{"compound": "GeMnRhTi", "space_group": "F-43m", "system": "(1 1 0) slab, 8.4 Å film", "method": "BEEF-vdW", "work function φ [eV]": 4.53}
{"compound": "MoS6WZr", "system": "neutral vacant S site (next to 2 Mo and 1 W) in a sheet, 27-atom cell", "method": "HISS", "calculated HOMO-LUMO gap [eV]": 0.567}
{"compound": "AlAs5B2Ga2", "space_group": "Cm", "system": "(0 1 0) slab, 3.7 Å film", "method": "r²SCAN", "IP [eV]": 5.66}
{"compound": "Ga2LaSi2", "space_group": "P-3m1", "system": "Sb atom occupying a Si lattice site, 1 in 18", "method": "r²SCAN", "average DOS within approximately ±0.4 eV of the Fermi level [states/eV per atom]": 0.358}